In_Hf defect near the interface between amorphous HfO2 and the amorphous InGaZnO4 beneath it, within a-HfO2, 5.7 Å beyond interface 1, first shell of 7 O by HSE (remark: one site in one model; this method missed its lab check) -> A_iso(17O) of the atom with the highest spin population, q = 0 -43.8 MHz
monoclinic HfO2, S-F pair (S_O–F_O), charge 0, spin 1/2, on the O site with 3 Hf at a mean 2.08 Å and the O site with 3 Hf at a mean 2.08 Å, about C1 symmetry, nucleus: F with 3 Hf at 2.14 to 2.30 Å, part of the defect, 2.3 Å from the atom with the most spin by r2SCAN on HSE06 geometries (remark: this charge is never the stable one; in a test radical the isotropic part was over 25% off the all-electron value) -> a_iso(¹⁹F) 82.5 MHz, anisotropic hf coupling A_aniso of ¹⁹F (A∥ = A_iso + 2A_aniso) 14.4 MHz
reaction Co(Me-amd)2* → Co(CH3NC(CH2)NCH3)(Me-amd)* + H* on Si-terminated CoSi2(111) precovered with 6.1 I per nm², 1.49 nm² cell, Me-amd: N,N'-dimethylacetamidinate by harmonic transition-state theory on rev-vdW-DF2 (remark: this method missed its lab check on clean surfaces' barriers; an adsorbed state may be short-lived; the surface itself rearranges; the search may have missed a lower arrangement of the layer; may be too fast, as any rise to the separated fragments isn't counted) -> log10 of the rate constant of the forward reaction in s⁻¹ at 200 °C -8.9, log10 of the rate constant of the forward reaction in s⁻¹ at 300 °C -5.4, log10 of the rate constant of the forward reaction in s⁻¹ at 400 °C -2.9
MoF6* → MoF5* + F* on Mo(321) with 10.8 × 10¹⁴ F atoms/cm² present beforehand, 1.11 nm² of surface per periodic cell by harmonic transition-state theory on RPBE//rev-vdW-DF2 (remark: any barrier to entering the layer is left out; may be too fast, as any rise to the separated fragments isn't counted) -> log10 of the reactive sticking coefficient at 300 °C, neglecting site blocking by the layer -7.5
[Cd(C2H7NO)(H2O)4]²⁺ + C2H7NO = [Cd(C2H7NO)2(H2O)2]²⁺ + 2 H2O (aqueous), ligand, in any protonation state: ethanolamine by ωB97M-V/SMD//B3LYP-D4 with no outer waters (remark: this method missed its lab check; the method's mean absolute error on like measurements is 9.3 log units) -> log10 of the complex formation constant at 25 °C 5.6, standard Gibbs free energy change for the reaction at 25 °C -32.1 kJ/mol
β-Ga2O3 (C2/m), vacancy-S pair (Va_O–S_O), charge +1, spin 1/2, on the O site with 3 Ga at a mean 1.91 Å and the O site with 3 Ga at a mean 1.91 Å, about C1 symmetry, nucleus: S with 3 Ga at 2.19 to 2.37 Å, part of the defect, 2.78 Å from the atom with the most spin by r2SCAN on HSE06 geometries (remark: this charge is never the stable one) -> quadrupole coupling constant (QCC) eQV_zz/h for sulfur-33 6.36 MHz, site spin magnetisation (Voronoi-cell integration) 0.076 electrons
amorphous mixed oxide of indium, gallium and zinc in the atomic proportions 1:4:1, H atom (of a hydroxyl; nearest O at 0.999 and 1.68 Å; its O has Ga at 1.93 Å (which has 5 O), Zn at 1.99 Å (3 O), In at 2.45 Å (5 O)) at interstitial H (charge -1; as a hydroxyl; nearest metals Ga at 2.4 Å, Zn at 2.5 Å, Ga at 2.8 Å, In at 2.8 Å and Zn at 3.0 Å) by HSE06 on r2SCAN geometries (remark: such values missed their lab check, which had only other elements; a learned potential made the glass; metals trap two of the electrons, and in HSE06 such forms are almost never as stable as charge +1) -> ²H QCC (C_Q) 0.197 MHz, asymmetry parameter of the nuclear quadrupole interaction 0.07
Si0.5Ge0.5(100)-(2×1), with one Cl on each dimer atom, etch step (*Si)2(*SiCl)GeCl + Cl(g) → (*Si)(*SiCl)GeCl2 + *Si• (Cl• breaking the Ge-Si back bond, from the Ge side), at a site where one Ge atom starts bonded to Cl at 2.16, Si at 2.40, Si at 2.41, Si at 2.46 Å, 1.22 nm² cell by HSE06-D3(BJ)//r2SCAN+rVV10 (remark: not checked against measurements; its electronic state is in doubt; one random arrangement of the alloy; without the halogen atom's spin-orbit coupling) -> reaction energy relative to the separated reactants -1.22 eV